DFT (LDA) run on HfPt2NiSi4 (Pm), neutral vacant Pt site (10-fold site), 32-atom cell finished: DOS within ~0.4 eV of E_F = 0.376 states/eV per atom
DFT (LDA) run on In2GaTe3 (I4/mmm), (100) face, 8.6 Å film finished: E_vac − E_F = 4.72 eV
hybrid DFT (HSE06) run on Cu3BiS4 (Pmn21), Sb dopant on a Bi site, 1 in 4 finished: DOS within ~0.4 eV of E_F = 0.404 states/eV per atom
DFT (LDA) run on ordered AlAs0.8Sb0.2 (Imm2) finished: calculated widest DOS gap near the Fermi level E_F = 0.842 eV, calculated E_gap (HOMO-LUMO) = 0.842 eV
DFT-PBEsol run on IrRhZn4Si2 (P-6m2), (11-20) face, 4.0 Å film finished: E_vac − E_F = 4.78 eV
HISS run on YLuO3 (R-3) finished: m_e* = 0.46 m₀
optB88-vdW run on Mg5In (C2/m), Al dopant on a Mg site (site 3 of 3), 1 in 45 (remark: doubtful: it includes the strain energy of another functional's geometry) finished: substitution energy = 0.14 eV
DFT (r2SCAN) run on HgGeSe (Pmn21), (100) face, 7.8 Å film finished: calculated E_g = 0.98 eV
hybrid DFT (HSE06) run on BaLaAu4 (P6/mmm), (11-20) face, 7.1 Å film finished: calculated E_g = 0.00 eV
vdW-DF-cx run on Ir, substitutional Ge, 1 in 27 (remark: doubtful: it includes the strain energy of another functional's geometry) finished: substitution energy = 0.52 eV
DFT-PBEsol run on La2NiSb (Pnma), (010) face, 6.7 Å film finished: E_vac − E_F = 3.18 eV
hybrid DFT (HSE06) run on Ag2Cr2O7 (C2/m), V substituting for Cr, 1 in 6 finished: calculated widest DOS gap near the Fermi level E_F = 1.151 eV, calculated E_gap (HOMO-LUMO) = 0.260 eV, total spin magnetic moment of the cell = 1 μB, max. atomic spin moment m_s = 0.230 μB